Computed values

We ran ωB97M-V//r²SCAN+rVV10 on the reaction Al* + 3 F* + 3 H2(g) → Al vacancy + AlH3(g) + 3 HF(g) at a top Al atom (originally bonded to 5 F) on a-AlF3 (periodic surface cell, 1.39 nm² in area) (remark: r2SCAN+rVV10 missed its lab check on which materials etch; one site of one small amorphous model) and found that its total reaction energy per atom removed is 9.25 eV.